With PET-MAD (a learned potential), we obtain for a Ru (11-23) grain boundary with interstitial C at site 1 and substitutional S at the loose site a segregation energy normalized by the number of defects of -1.17 eV, a grain boundary energy (GBE) of 0.269 J/m² and a volume expansion per unit boundary area of 1.03 angstrom. With r2SCAN (VASP, unrelaxed), we obtain for B for Si in plane 2 (site 4, with 1 Ti and 4 Si as neighbours) at a contact of amorphous Ti0.50Si0.50 on Si, sample 15 a segregation energy with respect to a bulk site of -0.47 eV and a change in electron Schottky barrier height of 0.267 eV. With PET-MAD (a learned potential, unrelaxed), we obtain for Sb in a void of the film (site 1, with 3 Ti and 5 Ge as neighbours) at a contact of amorphous Ti0.50Ge0.50 on Ge, sample 1 a segregation energy with respect to a bulk site of 0.634 eV. Calculations on a 3-fold supercell of the Σ11(113) grain boundary in copper with sulfur replacing the host atom at the most spacious site with LDA (Quantum ESPRESSO, on a learned potential's structure) yield a segregation energy normalized by the number of defects of -0.18 eV. With r2SCAN (CP2K, on a learned potential's structure), we obtain for a Σ11(113) grain boundary in Cu with O in hole 1, in a 3-fold cell a resistance-area product of 0.376 fΩ m². Calculations on the Si jump along O-Si⁴⁺-O around site 29 (Si-O-Si bond angles of 148° and 131°) in Si(111)/SiO2 interface model A strained by +2.5% with PET-MAD (a learned potential) yield a formation energy E_f relative to the atom in bulk crystalline Si of 2.41 eV and an energy barrier for the hop of 2.96 eV. Calculations on the S-doped Ru (11-22) grain boundary (dopant at interstitial position 2, large-volume Ru site vacant) with r2SCAN yield a segregation energy normalized by the number of defects of -1.90 eV, a grain boundary energy (GBE) of 0.12 J/m² and a volume expansion per unit boundary area of 0.677 angstrom. With a tunnelling model on r2SCAN (VASP, unrelaxed), we obtain for P for Si in plane 3 (site 2, with 2 Ge and 2 Si as neighbours) at a contact of amorphous Ti0.62(Si,Ge)0.38 on Si0.5Ge0.5, sample 1 a log₁₀[ρ_c/(Ω cm²)] of -9.40. Calculations on SiHCl insertion into H3Si-Cl with MP2 (Psi4) yield a dissociation energy of the complex back to reactants of 23.59 kJ/mol, an energy barrier of the insertion reaction of 8.63 kJ/mol and an overall reaction energy of -198.04 kJ/mol. Calculations on W Σ7(123) GB + O_i (site 2) with PET-MAD (a learned potential) yield a segregation energy normalized by the number of defects of -3.47 eV and a volume expansion per unit boundary area of 0.459 angstrom. Calculations on the oxygen adlayer formed by exposing W(110) to 30 langmuirs of O2 at 600 K with kinetic Monte Carlo on BEEF-vdW (Quantum ESPRESSO, lattice side: 18, runs: 4) yield a coverage of adsorbed oxygen of 0.79 ML. Calculations on the Σ3(111) GB in Mo with a vacancy at its large-volume site, in a 3× supercell with PET-MAD (a learned potential) yield a segregation energy normalized by the number of defects of 0.345 eV and a volume expansion per unit boundary area of 0.392 angstrom. Calculations on one Si atom migrating along the O-Sn-O linkage (Sn in place of Si⁴⁺) around site 1 at the interface of SiO2 with (110)-oriented silicon (model B, Si-O-Si angles 123° and 124°) with PET-MAD (a learned potential) yield a formation energy E_f relative to the atom in bulk crystalline Si of 2.49 eV and a hop reaction energy (E_FS − E_IS) of -2.78 eV. Calculations on Σ9(114) Cu with C_i at both GB sites 1 and 2 with PET-MAD (a learned potential, grain ang: 18, relaxed ang: 13) yield a segregation energy normalized by the number of defects of 0.00187 eV, a grain boundary energy (GBE) of 0.67 J/m² and a volume expansion per unit boundary area of 0.544 angstrom. Calculations on a Σ19(116) grain boundary in W, second form, with B in hole 1 and B in hole 2 with PET-MAD (a learned potential) yield a segregation energy normalized by the number of defects of -3.43 eV, a grain boundary energy (GBE) of -0.727 J/m² and a volume expansion per unit boundary area of 0.598 angstrom. Calculations on Mo Σ7(123) GB + C_i (site 1) with r2SCAN (CP2K, on a learned potential's structure) yield a resistance-area product of 0.849 fΩ m². With PET-MAD (a learned potential, unrelaxed), we obtain for the selenium impurity occupying silicon site 1 in plane 1, surrounded by 4 Si, at an amorphous Ti0.50Si0.50 contact on silicon (sample 12) a segregation energy with respect to a bulk site of -1.05 eV. Calculations on the insertion of In(CH3) into the Cl2HSi–SnH3 bond with MP2 (PySCF) yield an energy barrier of the insertion reaction of 66.31 kJ/mol, an overall reaction energy of -69.23 kJ/mol and a singlet-triplet energy gap ΔE_ST of the attacker of 200.55 kJ/mol. With PET-MAD (a learned potential), we obtain for the Cu Σ17(410) GB with interstitial C at site 2, substitutional C at the large-volume site and substitutional S at the small-volume site a segregation energy normalized by the number of defects of -1.08 eV, a grain boundary energy (GBE) of -1.02 J/m² and a volume expansion per unit boundary area of 1.39 angstrom. Calculations on oxygen on a monolayer of Tc on Ni(111) at +1.5% strain with HSE06 (VASP) (remark: a layer is far from its own lattice) yield an energy of adsorption of oxygen at 1/4 ML surface coverage of -4.01 eV, an adsorption energy E_ads of the O added between 1/4 and 1/2 ML of -2.07 eV, an energy of adsorption of additional oxygen from 1/2 up to 1 monolayer coverage of -1.71 eV and a work function change at 1/4 ML of 0.37 eV. With HSE06, we obtain for the Al hop at the Si(001)–SiO2 boundary (model B, path Si²⁺-O-Ge, Ge-for-Si⁴⁺ substitution, across 21, θ(Si-O-Si) = 150°) a hop reaction energy (E_FS − E_IS) of -0.704 eV and an energy barrier for the hop of 0.453 eV. With MP2 (Psi4), we obtain for CF2 leaving (H3C)3Si-CF3 an activation energy of 1.734 eV and a ΔE_rxn of 0.880 eV. With PET-MAD (a learned potential), we obtain for a Σ5(310) grain boundary in Co a grain boundary energy (GBE) of 1.45 J/m² and a volume expansion per unit boundary area of 0.220 angstrom. With PET-MAD (a learned potential), we obtain for a Σ9(221) grain boundary in Ir with H in hole 1 and H in hole 2 and H in hole 3 a segregation energy normalized by the number of defects of -0.547 eV and a volume expansion per unit boundary area of 0.523 angstrom.